zinc silicon nitride (space group No. 160) / LDA / conduction-band effective mass: 0.25 m₀
Li2AuP (space group No. 194), +2.4% biaxial strain in the (0001) plane, other dimensions held / PBEsol / mean density of states in a window of roughly ±0.2 eV centred on E_F: 0.074 states/eV per atom / energy relative to the unstrained structure: 12.17 meV/atom / average in-plane stress (tensile positive): 5.056 GPa